First-principles data

Calculations on orthorhombic Pt3Au6ZnHg2 [Cmm2, #35] (under biaxial strain of +2% in the (100) plane) with DFT-r2SCAN yield an a-axis lattice constant of 3.976 Å, a unit cell dimension b of 12.64 Å, a c lattice constant of 8.298 Å, a volumetric mass density of 17.79 g/cm^3, an average nearest-neighbor distance ⟨d_NN⟩ of 2.771 Å and a smallest first-neighbour distance of mercury of 2.831 Å.
With BEEF-vdW, we obtain for tetragonal TaRhCoZn [I-4m2, #119] (at 20 gigapascals) a cell volume per atom of 13.0 Å3/atom.
With GFN1-xTB (tight binding), we obtain for BeAg2I4 [I-42m] a m_e* of 0.34 mₑ.
Calculations on tetragonal HfZr3Cu2 [P4mm, #99] with DFT-r2SCAN yield a volumetric mass density of 8.386 g/cm^3, an average nearest-neighbor distance ⟨d_NN⟩ of 2.838 Å, an a-axis lattice constant of 3.201 Å, a c lattice constant of 11.19 Å and a ⟨d_NN⟩ (Cu site, 12-fold coordination) of 2.966 Å.